{"formula": "InGa₆As₅Sb₂", "sg": "Imm2", "case": "point defect v(Ga)⁰ (site 5 of 6), 28-site supercell, all Δμ = 0 relative to the elemental phases", "xc": "PBEsol", "formation energy [eV]": 1.5}
{"formula": "Sr₂ScO₃Cl", "sg": "P4/nmm", "case": "(100) surface, slab thickness = 6.1 Å", "xc": "HSE06", "ionization energy [eV]": 5.1}
{"formula": "MoRh₂", "sg": "Pnma", "case": "(001) surface, slab thickness = 12.3 Å", "xc": "PBEsol", "surface energy [J/m2]": 3.2}
{"formula": "Hf₂MnRh", "sg": "Fm3̄m", "case": "(110) surface, slab thickness = 4.5 Å", "xc": "HSE06", "net magnetic moment [μB/atom]": 0.6}
{"formula": "Yb2OS2", "sg": "P21/c", "case": "(010) surface, 10.0 Å film", "xc": "r2SCAN", "mean distance to the nearest neighbour [Å]": 2.336, "distance between the film's outermost nuclei [Å]": 9.609, "shortest distance between two atoms [Å]": 2.081}
{"formula": "CaYPd₆", "sg": "P6̄m2", "case": "point defect Ca(Pd)⁰ (site 2 of 2), 24-site supercell, all Δμ = 0 relative to the elemental phases", "xc": "r2SCAN", "formation energy [eV]": -0.1}
{"formula": "Ti₂NbAl₃", "sg": "P3̄m1", "case": "(112̄0) surface, slab thickness = 4.5 Å", "xc": "BEEF-vdW", "remark": "doubtful: it includes the strain energy of another functional's geometry", "surface energy [J/m2]": 1.7}
{"formula": "ordered Mg₀.₂₅Cd₀.₂₅Zn₀.₅Te", "sg": "P3m1", "case": "(112̄0) surface, slab thickness = 6.6 Å", "xc": "r2SCAN", "surface energy [J/m2]": 0.3}